DFT results

Sc2Si2O7 in P21/c, on the lattice of Y2Si2O7 by HSE06+BSE -> exciton binding energy (lowest direct state) 1.367 eV, EX (lowest bright state) 5.019 eV, 589 nm refractive index with excitonic contributions included 1.884 [experiment: unstrained Sc2Si2O7 (C2/m): refractive index = 1.785 (at 589 nm, middle principal value)]
CdNaPSe4 in #82, on the lattice of NaCdPS4 by HSE06+BSE -> exciton binding energy (lowest direct state) 0.523 eV
MgC2 in P42/mnm by HSE06+BSE -> exciton binding energy (lowest direct state) 0.464 eV, 589 nm refractive index with excitonic contributions included 2.106
zircon scandium vanadate, at 6 GPa by HSE06+BSE -> exciton binding energy (lowest direct state) 0.447 eV, 589 nm refractive index with excitonic contributions included 2.304
TiAl2MgO6 in #146, -3.6% uniaxial strain along [0001] by G0W0+BSE -> exciton binding energy (lowest direct state) 1.097 eV, EX (lowest bright state) 5.305 eV, 589 nm refractive index with excitonic contributions included 1.958
ilmenite-type sodium niobate in #148 by HSE06+BSE -> exciton binding energy (lowest direct state) 1.269 eV, EX (lowest bright state) 4.556 eV, 589 nm refractive index with excitonic contributions included 2.119
GaCl2I in #12 by G0W0+BSE -> exciton binding energy (lowest direct state) 1.454 eV, EX (lowest bright state) 4.014 eV, 589 nm refractive index with excitonic contributions included 1.831
ScSeF in #12, +2.25% biaxial strain in the (001) plane, other dimensions held by G0W0+BSE -> exciton binding energy (lowest direct state) 0.374 eV, 589 nm refractive index with excitonic contributions included 2.533